Relaxed structures from a DFT study of CH2CHCH2 adsorbed on Al/Ir-terminated IrAl(110) precovered with 3.9 Al per nm²

They can include metastable forms and reference structures, such as a clean host or a free molecule. Learned potentials proposed many of the starting structures, and made any amorphous part.

A slab (Al36C3H5Ir32), relaxed in rev-vdW-DF2 with the first 32 atoms held:
76
Lattice="10.4141 0 0 -3.4714 9.8185 0 0 0 25" pbc="T T F"
Ir 0.868 1.227 6
Al 3.471 1.227 6
Ir 6.075 1.227 6
Al 8.678 1.227 6
Al 0 3.682 6
Ir 2.603 3.682 6
Al 5.207 3.682 6
Ir 7.81 3.682 6
Ir -0.868 6.136 6
Al 1.736 6.136 6
Ir 4.339 6.136 6
Al 6.943 6.136 6
Al -1.736 8.591 6
Ir 0.868 8.591 6
Al 3.471 8.591 6
Ir 6.075 8.591 6
Al 0 0 8.126
Ir 2.603 0 8.126
Al 5.207 0 8.126
Ir 7.81 0 8.126
Ir -0.868 2.455 8.126
Al 1.736 2.455 8.126
Ir 4.339 2.455 8.126
Al 6.943 2.455 8.126
Al -1.736 4.909 8.126
Ir 0.868 4.909 8.126
Al 3.471 4.909 8.126
Ir 6.075 4.909 8.126
Ir -2.603 7.364 8.126
Al 0 7.364 8.126
Ir 2.603 7.364 8.126
Al 5.207 7.364 8.126
Ir 0.875 1.238 10.234
Al 3.474 1.228 10.248
Ir 6.073 1.213 10.232
Al 0 3.685 10.248
Ir 2.592 3.665 10.216
Ir 7.822 3.689 10.235
Ir -0.88 6.13 10.232
Al 6.943 6.133 10.25
Ir 4.351 6.153 10.219
Ir 0.87 8.605 10.235
Al 3.468 8.591 10.25
Ir 6.067 8.581 10.232
Al 8.677 1.229 10.281
Al 5.213 3.679 10.276
Al 1.731 6.141 10.276
Al -1.734 8.59 10.281
Al 0 0 12.316
Al 3.469 4.905 12.275
Ir 2.615 0.019 12.378
Ir 4.335 2.45 12.367
Ir -0.854 2.472 12.378
Al 6.931 2.461 12.362
Ir 0.865 4.904 12.368
Ir 6.079 4.916 12.374
Ir 7.798 7.349 12.378
Al 0.01 7.355 12.362
Ir 2.608 7.37 12.374
Ir 4.329 9.802 12.378
Al 5.209 0.004 12.569
Al 1.753 2.48 12.583
Al -1.732 4.912 12.569
Al 5.195 7.347 12.58
Al 8.704 1.21 14.268
Al 5.082 3.767 14.253
Al 1.858 6.047 14.253
Al -1.76 8.61 14.268
H 2.458 3.476 16.188
C 4.493 4.154 16.246
C 2.422 5.621 16.246
C 3.091 4.37 16.261
H 5.125 4.993 16.565
H 3.004 6.495 16.564
H 4.807 3.186 16.662
H 1.406 5.596 16.663

A slab (Al36C3H5Ir32), relaxed in rev-vdW-DF2 with the first 32 atoms held:
76
Lattice="10.4141 0 0 -3.4714 9.8185 0 0 0 25" pbc="T T F"
Ir 0.868 1.227 6
Al 3.471 1.227 6
Ir 6.075 1.227 6
Al 8.678 1.227 6
Al 0 3.682 6
Ir 2.603 3.682 6
Al 5.207 3.682 6
Ir 7.81 3.682 6
Ir -0.868 6.136 6
Al 1.736 6.136 6
Ir 4.339 6.136 6
Al 6.943 6.136 6
Al -1.736 8.591 6
Ir 0.868 8.591 6
Al 3.471 8.591 6
Ir 6.075 8.591 6
Al 0 0 8.126
Ir 2.603 0 8.126
Al 5.207 0 8.126
Ir 7.81 0 8.126
Ir -0.868 2.455 8.126
Al 1.736 2.455 8.126
Ir 4.339 2.455 8.126
Al 6.943 2.455 8.126
Al -1.736 4.909 8.126
Ir 0.868 4.909 8.126
Al 3.471 4.909 8.126
Ir 6.075 4.909 8.126
Ir -2.603 7.364 8.126
Al 0 7.364 8.126
Ir 2.603 7.364 8.126
Al 5.207 7.364 8.126
Ir 0.87 1.241 10.232
Al 3.468 1.227 10.248
Ir 6.067 1.216 10.234
Al 0.003 3.682 10.25
Ir 2.601 3.668 10.235
Ir 7.818 3.692 10.232
Ir -0.88 6.12 10.219
Ir 4.352 6.143 10.232
Al 6.942 6.14 10.25
Ir 0.88 8.608 10.215
Al 3.472 8.588 10.248
Ir 6.063 8.584 10.235
Al 8.68 1.226 10.281
Al 5.205 3.683 10.281
Al 1.74 6.132 10.276
Al -1.741 8.594 10.276
Al 6.943 2.455 12.316
Al 0.003 7.368 12.275
Ir 2.607 0.005 12.367
Ir 4.328 2.435 12.378
Ir -0.858 2.471 12.378
Ir 0.863 4.903 12.374
Al 3.462 4.918 12.362
Ir 6.087 4.924 12.378
Ir 2.607 7.369 12.367
Ir 7.806 7.358 12.374
Al -3.46 9.812 12.362
Ir 4.325 9.801 12.378
Al 1.734 2.451 12.569
Al -1.724 4.926 12.579
Al 5.204 7.361 12.569
Al 1.718 9.794 12.583
Al 8.653 1.244 14.268
Al 5.232 3.664 14.268
Al 1.614 6.226 14.253
Al -1.611 8.507 14.253
C 1.051 6.653 16.246
C -1.021 8.119 16.247
H 1.014 8.798 16.189
C 0.382 7.904 16.262
H 0.47 5.779 16.565
H -1.652 7.279 16.565
H 2.068 6.68 16.665
H -1.335 9.086 16.665
